Compound & Space group & Theory & Result & lab value \\
\hline
Cs2NaGdBr6 & Fm-3m & r2SCAN+rVV10 & cell volume per atom 35.7 Å³ per atom & - \\
La(SO4)(OH) & P2_1/c & r2SCAN & calculated band gap Eg 5.34 eV & optical gap = 5.18 eV (powder, direct-gap Tauc exponent, UV-vis absorption) \\
La2CoCuN & P4/mmm & r2SCAN & formation energy from the elements -0.57 eV per atom & - \\
K2UI4Br2 & C2/m & HSE06 & calculated smallest direct band-gap energy Eg,dir 2.73 eV & - \\
CmSb3S6 & P2_1/m & r2SCAN+rVV10 & calculated smallest direct band-gap energy Eg,dir 1.09 eV & - \\
Lu4PuN5 & I4/mmm & r2SCAN & 5d-projected electron count per Lu site in the occupied bands 1.5; occupied Lu 5d band center relative to the Fermi level -3.27 eV; 4f-projected electron count per Lu site in the occupied bands 14; occupied Lu 4f band center relative to the Fermi level -4.02 eV; 6d-projected electron count per Pu site in the occupied bands 1.7; occupied Pu 6d band center relative to the Fermi level -3.40 eV & - \\
RbAuNpS3 & Cmcm & r2SCAN+rVV10 & saturation magnetization 0.23 T & - \\
K4PtO4 & C2/m & r2SCAN & net spin moment 0.00 μB per atom & - \\
Hf4AlSnC2 & P-6m2 & r2SCAN & modulus of rigidity (G) 107 GPa; E-modulus 258 GPa; transverse contraction ratio 0.21; theoretical density 10.8 g/cm³; incompressibility K 147 GPa; Ranganathan–Ostoja-Starzewski anisotropy index 0.01 & - \\
CuNiAsS2 & Cmc21 & r2SCAN & ratio of absorption cross-section to particle volume for a small sphere suspended in water at wavelengths of 400 to 700 nm 17 μm²/μm³; ratio of absorption cross-section to particle volume for a small sphere suspended in water at wavelengths of 700 to 1350 nm 5.6 μm²/μm³ & - \\
MgGaN & P4/nmm & r2SCAN & N_4s(EF) of Ga in states/(eV·Ga atom) 0.049; N_4p(EF) of Ga in states/(eV·Ga atom) 0.14; N_2p(EF) of N in states/(eV·N atom) 0.051 & - \\
Ba2Zn3Ga4Ge & P-4m2 & r2SCAN & 5p-projected electron count per Ba site in the occupied bands 5.9; occupied Ba 5p band center relative to the Fermi level -13.42 eV; 3d-projected electron count per Zn site in the occupied bands 10; occupied Zn 3d band center relative to the Fermi level -7.37 eV; 4s-projected electron count per Ga site in the occupied bands 1.5; occupied Ga 4s band center relative to the Fermi level -5.95 eV & - \\